ZrRuBi in P-62m, at 4 GPa
functional: GGA-PBEsol
calculated band gap: 0.00 eV

Mo10Ge3Si3 in Fmm2, -3.6% uniaxial strain along [100], other dimensions held
functional: SCAN
calculated band gap: 0.00 eV

Bi2 Sn1 Te4 in I-4m2, No. 119, under uniaxial strain of +0.5% in the [001] direction
functional: HSEsol
calculated band gap: 0.00 eV

wurtzite lithium chloride
functional: r²SCAN
calculated band gap: 6.53 eV
experiment: LiCl (rock-salt, Fm-3m): band gap = 9.5 eV (approximate)